BCl3 on alpha-cristobalite SiO2(101) bearing 4.9 surface F per nm² (adsorbed as the whole molecule, 0.61 per square nanometre) was studied in HSE06-D3//r2SCAN+rVV10 (remark: not checked against measurements), where its adsorption energy (negative if bound) equals -0.37 eV.